DFT results

LAK ΔSCF on r2SCAN geometries run on a-GaZnO (Ga:Zn = 1:2), O atom (neighbours Ga at 1.83 Å (which has 4 O), Ga at 1.89 Å (4 O), Zn at 1.93 Å (4 O)), melt-quench model no. 3, without defects (remark: not checked against measurements; a learned potential made the glass) finished: core-level O 1s binding-energy shift (relative to its element's mean in the defect-free film) = -0.08 eV